formula & space group & method & remark & excess enthalpy over a mechanical mixture of P3̄m1 BaSr₂Ti₃O₉ and P3̄m1 BaSr₂Sn₃O₉ [meV per atom] \\
\hline
trigonal BaSr₂Ti₂SnO₉ & No. 156 & rigid-ion Morse (force field) & doubtful: the cell and its end members may not have kept one structure & -1.727 \\